Simulation summary

the gas-phase reaction AlHMe2 + NH3 → AlMe2(NH2) + H2 by PBE0-D3(BJ) → imaginary frequency of the transition state (absolute value) 1244 cm-1, dTS(N-H), breaking bond 1.390 Å, dTS(Al-H), breaking bond 1.829 Å, d‡(H···H), forming bond 1.012 Å, forming Al-N bond length in the transition state 1.910 Å
gas-phase reaction AlH2(vinyl) → AlH3 + C2H2 by PBE0-D3(BJ) → imaginary frequency of the transition state (absolute value) 674 cm-1, dTS(C-H), breaking bond 1.890 Å, dTS(Al-C), breaking bond 2.135 Å, forming Al-H bond length in the transition state 1.639 Å
gas-phase reaction Al(acac)(CH3)2 → Al(CH3C(O)CHC(CH2)O)(CH3) + CH4, acac: acetylacetonate by PBE0-D3(BJ) → imaginary frequency of the transition state (magnitude) 1400 cm-1, dTS(C-H), breaking bond 1.481 Å, dTS(Al-C), breaking bond 2.136 Å, C-H bond length in the transition state (forming bond) 1.448 Å
the gas-phase reaction Ir(acac)(cod) → Ir(CH3)(cod) + CH3C(O)CHCO, acac: acetylacetonate, cod: 1,5-cyclooctadiene by PBE0-D3(BJ) (remark: a bond opens before this saddle, over an unknown barrier) → imaginary frequency of the transition state (magnitude) 373 cm-1, C–C separation in the transition state of the bond undergoing scission 1.878 Å, dTS(Ir-O), breaking bond 2.05 Å, Ir-C bond length in the transition state (forming bond) 2.159 Å